First-principles data

cobalt monosilicide (space group P2$_{1}$3), substitutional Re impurity at the Si site by PBEsol (remark: not checked against measurements) => formation energy relative to that of Re's most stable site (extreme Co-rich limit, where a native defect costs no energy) 0.00 eV, formation energy relative to that of Re's most stable site (extreme Si-rich limit, where a native defect costs no energy) 3.26 eV, formation energy relative to that of Re's most stable site (chemical potentials midway between their two extremes) 1.23 eV
RuAl (space group Pm-3m), Re on Al's site by RPBE (remark: not checked against measurements) => formation energy relative to that of Re's most stable site (extreme Ru-rich limit, where a native defect costs no energy) 0.00 eV, formation energy relative to that of Re's most stable site (extreme Al-rich limit, where a native defect costs no energy) 0.00 eV, formation energy relative to that of Re's most stable site (chemical potentials midway between their two extremes) 0.00 eV
copper dialuminide (space group I4/mcm), substitutional Re impurity at the Cu site by RPBE (remark: not checked against measurements) => formation energy relative to that of Re's most stable site (extreme Cu-rich limit, where a native defect costs no energy) 0.00 eV, formation energy relative to that of Re's most stable site (extreme Al-rich limit, where a native defect costs no energy) 0.00 eV, formation energy relative to that of Re's most stable site (chemical potentials midway between their two extremes) 0.00 eV
NiAl (space group Pm-3m), Re on Ni's site by PBEsol (remark: not checked against measurements) => formation energy relative to that of Re's most stable site (extreme Ni-rich limit, where a native defect costs no energy) 0.07 eV, formation energy relative to that of Re's most stable site (extreme Al-rich limit, where a native defect costs no energy) 0.00 eV, formation energy relative to that of Re's most stable site (chemical potentials midway between their two extremes) 0.00 eV